DFT results

Sr2CdAsSb in Cmc21, +1% biaxial strain in the (010) plane by DD-r²SCANH => calculated band gap 1.12 eV
CaInGeH in P3m1 by HSE06 => calculated band gap 0.86 eV
BeSe in P4/nmm, tetragonal, uniaxial strain ε = +0.5% along [100] by HISS => calculated band gap 3.92 eV [experimental value: unstrained BeSe (adamantine, F-43m): band gap = 4.3 eV (300 K)]
MgTl2Te4 in R-3m, rhombohedral by rVV10 => calculated band gap 0.00 eV
MgBr2 in P63mc, hexagonal, with the lattice vectors of MgCl2 by r²SCAN+D3(BJ) => calculated band gap 5.69 eV [experimental value: unstrained MgBr2 (P-3m1): band gap = 8.2 eV]
Cs2KInI4 in P2/m, monoclinic by WC => calculated band gap 2.82 eV
W3Ta in Ama2, orthorhombic by HSE06 => calculated band gap 0.00 eV
Sc3In2AlN6 in P-3m1, trigonal by HISS => calculated band gap 3.32 eV